Calculated properties

Within r2SCAN, DyMg₃Ni₈ in R3m (remark: 4f moments left out; the magnetic order is undecided) is found to have a net magnetization of 0.00 μB/atom.

ordered Cd₀.₂₅Zn₀.₇₅Sb₂ in C2 was studied in r2SCAN, where its net magnetization equals 0.00 μB/atom.

Within r2SCAN, SrCa3Si8 in P-3m1 is found to have a net magnetization of 0.00 μB/atom.

Li₂Ni₃SiO₆ in C2/m was studied in r2SCAN, where its net magnetization equals 0.00 μB/atom.

KBaTiNbO₆ in Pm was studied in r2SCAN, where its net magnetization equals 0.00 μB/atom.

Within r2SCAN, UTe₇O₂₄ in R3̄ is found to have a net magnetization of 0.00 μB/atom.

LiGaGe₂Si₅As₂ in Cm was studied in r2SCAN+rVV10, where its net magnetization equals 0.00 μB/atom.

Within r2SCAN+rVV10, Hg₂SiSe₄ in I4̄ is found to have a net magnetization of 0.00 μB/atom.

Within r2SCAN, Li2Zr2N3 in R-3m is found to have a net magnetization of 0.00 μB/atom.

Within r2SCAN+U, O3-NaCoO2 in R-3m is found to have a net magnetization of 0.00 μB/atom.

Within r2SCAN+rVV10, ordered AuSbTe₀.₅Se₀.₅ in Cc is found to have a net magnetization of 0.00 μB/atom.

CsTiBO₄ in P6₃mc was studied in r2SCAN, where its net magnetization equals 0.00 μB/atom.

TiTeCl₃F₅ in Cm was studied in r2SCAN+D3, where its net magnetization equals 0.00 μB/atom.

Within r2SCAN, BeAl₂GeAs₄ in I4̄2m is found to have a net magnetization of 0.00 μB/atom.

PbLa₂Ti₄O₁₂ in Amm2 was studied in HSE06, where its net magnetization equals 0.00 μB/atom.

Li₂Ni₉Ga₆Ge₂ in R3̄m was studied in r2SCAN, where its net magnetization equals 0.00 μB/atom.